DFT results

Calculations on Pt on a lattice site neighboring Li at an interstitial site in diamond cubic elemental silicon (charge 0, spin 1/2, about C1 symmetry, nucleus: Si with 4 Si at 2.35 to 2.36 Å, 3.86 Å from the atom with the most spin, mean of 2 alike) with DD-PBE0 on HSE06 geometries (remark: the ground state is unsure; the isotropic part lacks core polarization) yield a ²⁹Si isotropic hyperfine coupling constant of -22.3 MHz and a ²⁹Si anisotropic hyperfine parameter b (with A∥ = a + 2b) of -3.45 MHz. Calculations on Ga replacing Si neighboring a C interstitial in 4H-carborundum (4H polytype, charge 0, spin 1/2, on the quasi-cubic site of Si, about Cs symmetry, nucleus: Si with 5 C at 1.84 to 1.98 Å, 1.97 Å from the atom with the most spin) with PBEsol on HSE06 geometries (remark: the isotropic part lacks core polarization) yield a ²⁹Si isotropic hyperfine coupling constant of 13.9 MHz and a ²⁹Si anisotropic hyperfine parameter b (with A∥ = a + 2b) of 1.49 MHz.